Formula	Space group	Functional	Remark	Result
NaTlTiCl₆	P312	r2SCAN+rVV10	-	E_form -1.8 eV atom⁻¹
UCI	C2/m	r2SCAN+rVV10	-	absolute local spin moment on U including SOC 1.56 Bohr magnetons
C₁₄H₁₆O	P1̄	HSE06	-	calculated Eg 4.4 eV
ScV₂	I4/mmm	r2SCAN	With all its spins parallel, the crystal lies 34 meV per spin above this order in r2SCAN, which is far less than in the model. So its spins don't follow the model, and none of these values can be relied on	Curie–Weiss temperature -1760 K
Dy4Ni2InGe4	C2/m	r2SCAN	-	average partial charge on dysprosium by Bader partitioning 1.49 e; average partial charge on nickel by Bader partitioning -0.57 e; average partial charge on indium by Bader partitioning -0.52 e; average partial charge on germanium by Bader partitioning -1.08 e
VPd4Pt4	I4/mmm	r2SCAN	-	ε′(633 nm) -25; imaginary part of the dielectric function at 633 nm 31
TlMnInCl₄	P2₁/m	r2SCAN+U+rVV10	-	net magnetization 0.0 μB/atom
Nb₂VSi₂	P4/mbm	r2SCAN	-	Nb 4d partial density of states at the Fermi level per eV per Nb atom 0.43; V 3d partial density of states at the Fermi level per eV per V atom 0.95; Si 3p partial density of states at the Fermi level per eV per Si atom 0.046
FrPaBr₆	R3̄m	r2SCAN+rVV10 shifted to the HSE06 gap	-	photon energy hν at the 1 per micron onset of direct absorption 3.60 eV; calculated blueshift of the absorption onset from the bandgap 0.25 eV; photon energy hν at the 10 per micron onset of direct absorption 3.66 eV; direct optical absorption coefficient α at λ = 589 nm 0.00 per μm; theoretical maximum power conversion efficiency of a 0.5 μm thick solar cell from direct absorption 0.9 %
ZrPdSi	P2₁/m	r2SCAN	-	average Bader volume per Zr atom 13.9 Å3; average Bader volume per Pd atom 18.5 Å3; average Bader volume per Si atom 16.9 Å3
CuCrAsO₆	P4₂nm	r2SCAN+U	-	absolute value of the nuclear quadrupole coupling constant of chromium 30.8 MHz; maximum chromium nuclear quadrupole resonance (NQR) frequency 15.4 MHz; principal component of the electric field gradient at the arsenic site 1.21 ×10²¹ V/m²; arsenic electric field gradient (EFG) asymmetry parameter 0.95; absolute value of the nuclear quadrupole coupling constant of arsenic 9.08 MHz; maximum arsenic nuclear quadrupole resonance (NQR) frequency 5.18 MHz
Cd₂GeP₄	Pnma	r2SCAN	-	ΔE(VB1–VB2) 0.13 eV